Calculated properties

Formula  Case  Theory  Remark  Activation energy for molecular desorption from the Arrhenius equation at 250 °C [eV]  Base-10 logarithm of the rate constant for desorption of the intact molecule in s⁻¹ at 150 °C  Base-10 logarithm of the rate constant for desorption of the intact molecule in s⁻¹ at 250 °C  Base-10 logarithm of the rate constant for desorption of the intact molecule in s⁻¹ at 350 °C
methylated amorphous SiO2 with 2.8 × 10¹⁴ Si-CH3/cm² and 1.4 × 10¹⁴ OH/cm² (SiOCH model)  (1-ethyl-1,4-cyclohexadiene)(ethylbenzene)ruthenium adsorbed on a full inhibitor layer of butylphosphonic acid (bound by BuPO3H2 + OH* → PC4H10O3* + H2O; 0.7 per nm²), 1.45 nm² surface unit cell  transition-state theory on HSE06-D3(BJ)//r2SCAN+rVV10  not checked against measurements; one patch of a glass that a learned potential made; the slab may have a lower form; with estimated vibrations  0.92  8.1  10.3  11.7